Calculated properties

1. vanadium at the Σ3 (112)[11̄0] symmetric tilt grain boundary in fcc copper, one solute atom per 0.63 nm²: DFT (r2SCAN) (remark: only its sign was checked against measurements) Rice-Wang change in work of separation per solute atom, solute at its most stable site on either fracture surface (negative if embrittling) 0.11 eV, change in work of separation per unit area (solute at its most stable site on either fracture surface) 0.03 J m⁻²
2. substitutional Si_Ni at the coincidence boundary between NiAl (110) and N-terminated wz-AlN (0001̄), one solute atom per 0.93 nm², matched at 8:11 surface cells, rotated by 12.4°, AlN strained by 3.7% and -2.7%: DFT (PBEsol) (remark: the same calculation in r2SCAN missed its lab check; an idealized interface, with no sites tried inside the AlN; the conductor would break within itself first) effect of solute on work of separation, per solute atom, Rice-Wang (positive = cohesion-enhancing, negative = embrittling), NiAl-side fracture surface carrying the solute -0.30 eV